Computed values

According to DFT-r2SCAN, Mg3Pt (P63cm) has an electric field gradient V_zz at Pt of -6.61 ×10²¹ V/m² and an EFG asymmetry (Pt) of 0.40.

At the r²SCAN+rVV10 level, Cs4AuCl3 (Cmmm) shows an electric field gradient V_zz at Au of 0.52 ×10²¹ V/m², an EFG asymmetry (Au) of 0.97, a magnitude of e²qQ/h at the Au site of 6.93 MHz and a highest zero-field quadrupole resonance frequency of the Au nuclei of 3.96 MHz.

At the r²SCAN with HSE06 band edges level, the Sn(Bi) defect in monazite-type bismuth(III) phosphate (P21/c) (in the growth environment that most promotes this defect) shows an energy of formation for net charge +1 with the electron chemical potential at the VBM of -1.35 eV.

At the DFT-r2SCAN level, Mg4Ir2Au (I4/mmm) shows a magnitude of e²qQ/h at the Ir site of 581 MHz, a highest zero-field quadrupole resonance frequency of the Ir nuclei of 291 MHz, an electric field gradient V_zz at Au of 40.7 ×10²¹ V/m², an EFG asymmetry (Au) of 0.00, a magnitude of e²qQ/h at the Au site of 539 MHz and a highest zero-field quadrupole resonance frequency of the Au nuclei of 269 MHz.

At the r²SCAN+rVV10 with HSE06 band edges level, the Mn(Mg) defect in MgZn2Te3 (Cc) (in the growth environment that most promotes this defect) shows a defect formation enthalpy with the Fermi energy at midgap of 0.05 eV.

According to DFT-r2SCAN, RbBaFeH6 (F-43m) has a magnetic moment of 0.11 Bohr magnetons per atom.

According to DFT-r2SCAN, BaCoP (Cmce) has a Néel temperature of 40 K, a mean-field critical temperature of 85 K, a total magnon bandwidth W_mag of 263 meV and a maximum spin-wave velocity of 110 km/s.

According to r²SCAN with HSE06 band edges, Ni on Ta's site in Ba3CdTa2O9 (P-3m1) (in the growth that favours it most) has an energy of formation for net charge +2 with the electron chemical potential at the VBM of 0.42 eV.

According to DFT-r2SCAN, the 197Au Mössbauer effect in YPtAu2 (Cmcm) has an Au Mössbauer ΔE_Q of -1.15 mm/s, an electric field gradient V_zz at Au of -10.1 ×10²¹ V/m² and an EFG asymmetry (Au) of 0.69.

At the r²SCAN with spin–orbit coupling level, CoPd2Pt9 (P4/mmm) shows a MAE/V of -0.31 MJ/m³ and a MAE of -0.35 meV per magnetic atom.

At the DFT-r2SCAN level, Ba2IrPd3Sn4 (P-4m2) shows a 44 component of the elastic stiffness tensor in Voigt notation of 15.6 GPa.

According to r²SCAN+rVV10, Cmcm NiB(110) on Pca21 CoAsS(010) (remark: this method failed a lab check: work of separation) has an interface separation energy of 1.70 J/m².

At the r²SCAN with HSE06's shift level, melt-quenched amorphous Se57Sb38S5 shows a calculated Tauc bandgap E_g of 1.494 eV and an index of refraction at 1550 nm of 3.094.

At the DFT-r2SCAN level, double perovskite strontium aluminum tantalate (temp. 600 K) shows a phonon frequency at which cumulative κ_lat reaches 50% of the total of 159 1/cm and a phonon frequency at which cumulative κ_lat reaches 90% of the total of 399 1/cm.

According to r²SCAN with spin–orbit coupling, CrCo4Ni (P4/mmm) has a MAE/V of 0.15 MJ/m³, a MAE of 0.012 meV per magnetic atom, a magnetic anisotropy field H_K of 0.29 T, a magnetic hardness parameter of 0.33 and a theoretical (BH)_max of 241 kJ/m³.

At the r²SCAN+rVV10 level, C10H8HgI2N2S2 (C2/c) shows a magnitude of e²qQ/h at the Hg site of 252 MHz and a highest zero-field quadrupole resonance frequency of the Hg nuclei of 126 MHz.

According to HSE06 with spin–orbit coupling, SrGeSe2 (Pmc21) has an a-axis Seebeck coefficient α_a (undoped, T = 600 K) of 22 μV K⁻¹.

According to r²SCAN+rVV10, CdInSbSe (R3m) has a one-dimensional rms displacement of Cd atoms at 298 K of 0.149 angstrom, a one-dimensional rms displacement of In atoms at 298 K of 0.141 angstrom, a one-dimensional rms displacement of Sb atoms at 298 K of 0.133 angstrom and a one-dimensional rms displacement of Se atoms at 298 K of 0.128 angstrom.

According to r²SCAN with HSE06 band edges, the La(Ba) defect in BaCu2O2 (I41/amd) (remark: further charges may be stable) has a trap level E_t − E_v (0/+1) of 2.56 eV.

According to MS2, Rb (Im-3m) has a C33 of 3.2 GPa, a C44 of 2.1 GPa and a C66 of 2.1 GPa. When it is measured, the C44 is 1.71 GPa (cubic, single crystal, 170 K).

At the DFT-r2SCAN level, Ca2PtZn (Amm2) shows an electric field gradient V_zz at Pt of 14.5 ×10²¹ V/m² and an EFG asymmetry (Pt) of 0.59.

According to HSE06 with a spin-orbit shift, GaSe on Bi2Te3 has a calculated E_g(Bi2Te3) of 0.439 eV and a calculated E_g(GaSe) of 2.983 eV.

At the r²SCAN+U+rVV10 level, Mn(SO4)2 (manganese(IV) sulfate) (P-1) shows an average Bader volume of Mn of 6.7 Å³, an average Bader volume of S of 3.6 Å³ and an average Bader volume of O of 14.2 Å³.

According to r²SCAN+rVV10 shifted to the HSE06 gap, C14H14F3NO3 (P-1) has a ν_d of 4.7.